Computed values

hexagonal LiICl2 [P6_3/mmc] | LDA (remark: doubtful) | mean electronic relative permittivity: 4.047 | long-wavelength refractive index (mean over directions): 2.012
rhombohedral CaMgSe2 [R-3m] | r²SCAN | formation energy: -1.87 eV per atom
tetragonal Cd4HgSeTe4 [I-4] | PET-MAD-S 1.6 (machine-learned potential) | elastic constant C44: 18.78 GPa | Poisson's ratio (Hill average): 0.353 | longitudinal speed of sound in a polycrystal: 3.065 km/s | transverse speed of sound in a polycrystal: 1.462 km/s | elastic Debye temperature: 151.2 K
tetragonal TiRhAl5 [P4/mmm] | PET-OMat-S (machine-learned potential) | elastic constant C44: 70.17 GPa | Poisson's ratio (Hill average): 0.263 | longitudinal speed of sound in a polycrystal: 7.001 km/s | transverse speed of sound in a polycrystal: 3.972 km/s | elastic Debye temperature: 518.9 K
orthorhombic La2PdZn [Amm2] | mBEEF (remark: doubtful: it includes the strain energy of another functional's geometry) | formation energy: -0.61 eV per atom
trigonal CsLiTeCl6 [P312] | PET-MAD-S 1.6 (machine-learned potential) | bulk modulus: 15 GPa
TaNbPt2 [C2/m], +0.8% biaxial strain in the (001) plane | LDA | density of states within about 0.2 eV of the Fermi level: 0.824 states/eV per atom
trigonal Cd2SnS2Se [P3m1], at the lattice parameters of Pb2SnS2Se | HSEsol (remark: doubtful: a control may not isolate what it is meant to, or may not be quite as described) | calculated smallest direct gap: 0.885 eV
Zn3Al [C2/m], -1% biaxial strain in the (010) plane | HSE | density of states within about 0.2 eV of the Fermi level: 0.254 states/eV per atom | mean Fermi velocity: 14.50 10⁵ m/s
Rb2CdSnCl6 [R-3] | HSE | calculated band gap: 2.98 eV
orthorhombic MgLuAlO4 [Imma], +1% uniaxial deformation along [010] | r²SCAN | static dielectric constant: 12.4
triclinic Sn4RuP4 [P1] | SG4 | calculated band gap: 0.52 eV
vacancy-ordered double perovskite Cs2ZrBr6 [Fm-3m] | r2SCAN+D3(BJ) | static dielectric constant: 6.4
orthorhombic WSi3C4 [Amm2] | MACE-MPA-0 (machine-learned potential) | bulk modulus: 197 GPa
Cd2HgZn2S5 [R3m] | HSE | formation energy: -0.72 eV per atom
orthorhombic NiCoAl [Cmcm] | GGA-PBEsol (remark: without LO-TO splitting) | highest zone-center phonon frequency: 365 cm⁻¹